{"formula": "Zr2NiSn", "sg": "P21/m", "xc": "MACE-MPA-0 (machine-learned potential)", "bulk modulus K [GPa]": 115}
{"formula": "Li₂Ag₂SeS", "sg": "No. 6", "xc": "GGA-PBEsol", "remark": "doubtful", "mean electronic dielectric constant ε∞": 7.114, "long-wavelength index of refraction (isotropic average)": 2.667}
{"formula": "CoNiCuAl2", "sg": "P3m1", "xc": "GGA-PBEsol", "remark": "without LO-TO splitting", "highest phonon wavenumber at q = 0 (without LO–TO splitting) [cm-1]": 407}
{"formula": "Au₂SbAsS₄", "sg": "No. 1", "case": "-2% biaxial strain in the (010) plane", "xc": "r²SCAN", "volume per atom [A^3/atom]": 25.8}